Simulation summary

Task: estimate the DFT-HSE06 result for Zr3TiNb2Sn2Pb (Amm2).
Answer: mean atomic volume 21.2 Å^3/atom